First-principles data

- HF attack on a Si(OH)₃-OSiH₃ cluster representing SiO₂ with Si–O bond rupture in aqueous medium, 3 further explicit waters, etchant at 1 mol/L, associative path: ωB97M-V/SMD//B3LYP-D4 (remark: this method missed its lab check) relative electronic energy of the pre-reactive complex (separated reactants set to zero) -35.7 kJ mol⁻¹, ΔE_elec of TS1 (Si–F formation, 2 H transfers) vs. separated reactants -8.3 kJ mol⁻¹, Eel(INT1, adduct) − Eel(separated reactants) -34.2 kJ mol⁻¹, electronic energy of TS2 (H transfer) relative to the separated reactants -23.9 kJ mol⁻¹, electronic energy of the adduct intermediate IM2 with respect to the separated reactants -29.1 kJ mol⁻¹, third-step (Si–O bond scission) transition-state electronic energy relative to the reactants at infinite separation -24.5 kJ mol⁻¹
- aqueous scission of the silicon–oxygen bond in Si(OH)₃-OSiF₃ (a molecular model for SiO₂) by HF in the presence of H₃O⁺, 3 further explicit waters, etchant at 1 mol/L, its parts already together, associative path: ωB97M-V/SMD//B3LYP-D4 (remark: this method missed its lab check) relative electronic energy of the pre-reactive complex (separated reactants set to zero) -45.5 kJ mol⁻¹, electronic energy change from the isolated reactants to the first TS (silicon–fluorine bond formation and hydrogen transfer) -27.1 kJ mol⁻¹, electronic energy of INT (adduct) relative to infinitely separated reactants -58.3 kJ mol⁻¹, electronic energy of TS2 (Si-O bond cleavage and H transfer) relative to the separated reactants -35.4 kJ mol⁻¹, Eel(product complex) − Eel(separated reactants) -59.4 kJ mol⁻¹
- the aqueous oxidation of the Si-H bond of Si(SiH3)(SnH3)(OH)-H (a cluster model of SiGeSn) by HO2⁻, 3 further explicit waters, etchant at 1 mol/L, multistep oxidation: ωB97M-V/SMD//B3LYP-D4 (remark: this method missed its lab check) relative electronic energy of the pre-reactive complex (separated reactants set to zero) -68.5 kJ mol⁻¹, TS1 electronic energy relative to the free reactants (Si-O bond forms) -47.7 kJ mol⁻¹, electronic energy of INT (adduct) relative to infinitely separated reactants -66.0 kJ mol⁻¹, Eel(product complex) − Eel(separated reactants) -511.0 kJ mol⁻¹
- Si–C bond cleavage by HF in the low-k organosilicate cluster model Si(OH)F₂-CH₃ in aqueous solution, 3 further explicit waters, etchant at 1 mol/L, associative path: ωB97M-V/SMD//B3LYP-D4 (remark: this method missed its lab check) relative electronic energy of the pre-reactive complex (separated reactants set to zero) -26.7 kJ mol⁻¹, ΔE_elec of TS1 (Si–F formation, 2 H transfers) vs. separated reactants 11.5 kJ mol⁻¹, electronic energy of INT (adduct) relative to infinitely separated reactants -32.7 kJ mol⁻¹, electronic energy at the second saddle point (breaking Si···C bond, 2 transfers of H) with the separated reactants taken as zero 93.8 kJ mol⁻¹, Eel(product complex) − Eel(separated reactants) -115.8 kJ mol⁻¹